Ru(0001) (clean surface), reaction C6H6 → C6H5* + H* (by C-H scission), 1.01 nm² periodic slab, gas held at 10 Pa | transition-state theory on r2SCAN+rVV10 (remark: this method missed its lab check on sticking probabilities) | Arrhenius activation energy at 250 °C, relative to the adsorbed state 0.75 eV | log10(ν / s⁻¹) of the reaction out of the adsorbed state at 250 °C 13.0 | base-10 logarithm of the unimolecular rate constant from the adsorbed state in s⁻¹ at 250 °C 5.8 | log10 of the reverse rate constant in s⁻¹ at 250 °C 8.0 | decadic logarithm of the reaction probability per incident molecule at 250 °C 0.0
gaseous OsCl⁻, quintet, anion of: osmium monochloride | B2GP-PLYP-D3(BJ)//ωB97X-D3(BJ) (remark: the triplet is spin-contaminated, so the true gap may differ much) | quintet-to-triplet electronic energy change 0.72 eV
gaseous WOI2 | r2SCAN-D4//PBE0-D3(BJ) | energy of the broken-symmetry singlet relative to the triplet 9.3 kJ/mol
electron ionization of gaseous ScCl3(NH3) with neutral loss of ScCl3 to leave NH3⁺ and 2 free electrons | r2SCAN-D4//ωB97X-D3(BJ) (remark: not checked against measurements) | Eth (thermochemical, 0 K) 11.49 eV
C54 TiSi2(001) / rock-salt TiN(001) junction, layers listed bottom to top, 7:15 surface-cell match, strain up to 1.5%, close-packed rows of each crystal rotated 2° from those of the previous one, a < b < c setting | PBEsol (remark: the same calculation in r2SCAN missed its lab check; an idealized interface; a lower structure may exist) | work of adhesion per unit area for TiN atop TiSi2 1.54 J/m^2
H-covered 4H-SiC(0001), reaction SiHCl(g) + H* → SiH2Cl* (insertion in a surface bond) at a surface Si atom, A = 0.98 nm² per surface cell | ωB97M-V//r2SCAN+rVV10 with a CCSD(T) cluster correction (remark: not checked against measurements) | energy barrier measured from the adsorbed state 0.24 eV | apparent activation energy (TS relative to the separated reactants) -0.08 eV | activation energy of the reverse reaction 1.83 eV
tetragonal P42/nmc ZrO2 with Gd substituting 6.25% of the cation sites and charge-compensating vacancies on 1.56% of the O sites, coherent with the (111) plane of the polar phase at 0% biaxial strain, in its own most stable orientation, one SQS supercell (Zr30Gd2O63) | r2SCAN+rVV10 (remark: not checked against measurements) | smallest of the three pseudocubic lattice parameters 5.100 Å | pseudocubic lattice parameter bpc, with apc ≤ bpc ≤ cpc 5.113 Å | largest pseudocubic lattice parameter 5.207 Å
amorphous SiO2 with a surface F density of 4.1 nm⁻², reaction MoCl5 → MoCl4* + Cl* (opening one of the surface's Si-O bonds), 1.45 nm² periodic slab, gas held at 10 Pa | transition-state theory on HSE06-D3(BJ)//r2SCAN+rVV10 (remark: r2SCAN+rVV10 missed its lab check on sticking probabilities; one patch of a glass that a learned potential made; the product can fall back, so it assumes a further step that takes 1 s; the slab has a lower form; with estimated vibrations) | log10 of the site-normalized net reaction rate in s⁻¹ at 150 °C, with competing channels neglected -8.3 | log10 of the site-normalized net reaction rate in s⁻¹ at 250 °C, with competing channels neglected -7.9 | log10 of the site-normalized net reaction rate in s⁻¹ at 350 °C, with competing channels neglected -8.9 | log10 of the site-normalized net reaction rate in s⁻¹ at 450 °C, with competing channels neglected -9.7
[WOF3(H2O)2](aq), distorted Oh, 2S+1 = 2 | B3LYP-D4/C-PCM with no outer waters | highest harmonic frequency 3819 cm⁻¹
Si-terminated hexagonal MoSi2(10-11) with one Mo atom 4.6 Å below the surface replaced by Ti | BEEF-vdW on rescaled rev-vdW-DF2 geometries (remark: the same calculation in rev-vdW-DF2 missed its lab check on pure metals) | E_sub (Ti replacing Mo, solid Ti and Mo as references) -0.24 eV
gas-phase dissociation AgCl(CNMe) → Ag(CNMe) + Cl, CNMe: methyl isocyanide | B2GP-PLYP-D3(BJ)//ωB97X-D3(BJ) (remark: not checked against measurements) | bond dissociation energy at 0 K 4.54 eV
IrSi thermal ALD (IrH(PF3)4 → SiH2Cl2 pulse sequence) on IrSi(011) (Si-terminated, b < a < c), doses: 10 Pa for 2 s then 100 Pa for 10 s, with 5 s purges | a mean-field microkinetic model on rev-vdW-DF2 (worse than guessing on published processes) (remark: this model missed its lab check; growth from the precursor alone may be false; saturation is unsure, as dense layers rebuild the surface; no growth of IrSi, with solid IrP2 favoured; that may be false, as this functional puts deposition too far uphill) | net per-cycle Ir growth at 100 °C 0.00 atoms/nm² | net per-cycle Si growth at 100 °C 0.00 atoms/nm²
a-In-Ga-O (cation ratio In:Ga = 1:5), O atom (bonded to 1 In and 2 Ga; 3.76 Å from the defect) at interstitial H (charge -1; as H on metal; nearest metals Ga at 1.7 Å, Ga at 1.8 Å, Ga at 2.3 Å, Ga at 2.8 Å and In at 3.3 Å) | HSE06 on r2SCAN geometries (remark: such values missed their lab check; a learned potential made the glass; usually not the lowest form at this charge) | NQCC C_Q for ¹⁷O 3.97 MHz
non-crystalline Si3N4 with 4.3 surface NH2 and 4.3 surface NH per square nanometer, reaction N-H* + Mo(PhEt)2 → N-Mo(PhEt)(PhEt·H)* (Mo(PhEt)2 = bis(ethylbenzene)molybdenum), A = 1.16 nm² per cell | ωB97M-V//r2SCAN+rVV10 (remark: not checked against measurements; a structure isn't fully relaxed; its edge-sharing tetrahedra may be unusually reactive; one patch of a glass that a learned potential made; the slab has a lower form) | reaction energy with the products still adsorbed and the surface annealed, referenced to the separated reactants 0.16 eV
Pt(111) (clean surface), reaction MoCl5 → MoCl4* + Cl* at a full inhibitor layer of ethanol (bound by EtOH → C2H5O* + ½ H2; 4.2 per nm²), less one molecule per cell,, 1.67 nm² periodic slab, gas held at 10 Pa | transition-state theory on rev-vdW-DF2//r2SCAN+rVV10 (remark: not checked against measurements; from a constrained structure, not a true saddle; the inhibitors move aside, over an unknown barrier; with estimated vibrations) | Arrhenius activation energy at 400 °C, relative to the adsorbed state 0.51 eV | base-10 logarithm of the unimolecular rate constant from the adsorbed state in s⁻¹ at 400 °C 9.4 | log10 of the reverse rate constant in s⁻¹ at 400 °C 9.6 | log10(r_fwd / s⁻¹) per site at 400 °C, reverse reaction neglected 3.7
low-density a-InGaZnO4 model with ρ = 4.75 g·cm⁻³, In atom (bonded to 5 O; to 6 O without the defect; 2.54 Å from the defect) at an O vacancy holding one H (charge +1; as H on metal; the missing O was bonded to 2 In, 1 Ga and 1 Zn; nearest metals Ga at 2.0 Å, In at 2.0 Å, In at 2.5 Å, Zn at 2.8 Å and Zn at 3.5 Å) | r2SCAN (remark: such values missed their lab check, which had only other elements; a learned potential made the glass) | indium-115 quadrupolar coupling C_Q 286 MHz | EFG asymmetry parameter η 0.43